We ran HSE on Cs2Rb2KCuSb2 (R-3m) ((10-10) plane strained biaxially by -2%) and found that its lattice parameter a is 6.371 Å, its length of lattice vector c is 28.41 Å, its theoretical density is 3.983 g/cm3, its nearest-neighbor distance averaged over all atoms is 3.248 Å, its smallest first-neighbour distance of potassium is 3.895 Å and its maximum first-shell bond length around potassium is 4.425 Å.
We ran HSE on Cs2YScSe4 (P-3m1) (in the Cs2YScS4 lattice) and found that its calculated E_gap is 2.3 eV.
We ran LDA on ZrO2 (Pbca) (remark: doubtful: it includes the strain energy of another functional's geometry) and found that its ΔE_f is -3.8 eV/atom. In the lab, ZrO2 (monoclinic, P21/c) shows a formation enthalpy of -258.5 kcal/mol (298 K).
When In5Ga3P8 (C2/m) is calculated with GGA-PBEsol, the ΔE_f is 0.0 eV/atom.
When Ca2LuAgTe4 (P2/m) is calculated with r²SCAN, the conduction-band effective mass is 0.37 mₑ.
When Ge3SiC2 (P1) (pressure: 5 GPa) is calculated with GGA-PBEsol, the average volume per atom is 14 Å³/atom.
We ran HSE on Ga4Si2TeSe (I-4) (pressure: 4 GPa) and found that its calculated smallest valence-to-conduction band gap at the same k-point is 1.492 eV.
We ran EAM (force field) on CoPt2Cu2Al (Fmm2) (remark: doubtful: it relaxed to a cell whose proportions differ from the given one's by over 8%) and found that its average volume per atom is 13 Å³/atom.
When In3Al5As3Sb5 (R3m) (in the Ga3Al5As3Sb5 lattice) is calculated with r²SCAN, the compression modulus is 77 GPa.
When Ag2NiPbO4 (P2/m) is calculated with CHGNet 0.3.0 (machine-learned potential) (remark: not the ground state; without LO-TO splitting), the highest Γ-point phonon frequency is 468 cm-1.
We ran GGA-PBEsol on AuNaS (Cmcm) (on the lattice of AuCuS) and found that its nearest-neighbor distance averaged over all atoms is 2.283 Å and its mean distance between the sodium site and the 3 closest atoms is 2.284 Å.
When ScAl4N5 (Imm2) is calculated with r²SCAN (remark: doubtful), the directionally averaged hole effective mass (harmonic mean) is 1.506 mₑ.
We ran r²SCAN on Fe2Ni3Pd4 (C2/m) and found that its average volume per atom is 13 Å³/atom.
When Pt5Cu (P-62m) (under +5.4% shear between [0001] and [1-100]) is calculated with MACE-MPA-0 (machine-learned potential), the strain-induced change in total energy is 3.843 meV per atom and the τ is 1.443 GPa.
When Ba8Sn3GeP8 (P1) is calculated with HSE, the calculated smallest valence-to-conduction band gap at the same k-point is 0.900 eV.
When HfTiPtS6 (P3m1) is calculated with r²SCAN+D3(BJ) (remark: doubtful), the directionally averaged hole effective mass (harmonic mean) is 1.028 mₑ.